Formula; Case; Method; Remark; Energy of the transition state relative to the gas-phase reactant [eV]
reaction chd* → cyclo[CH2CHCHCHCHCH]* + H* on Ru(0001) precovered with 1.3 hfac per nm²; 1.59 nm² cell, chd: 1,3-cyclohexadiene, hfac: hexafluoroacetylacetonate; RPBE//rev-vdW-DF2; any barrier to entering the layer is left out; -0.70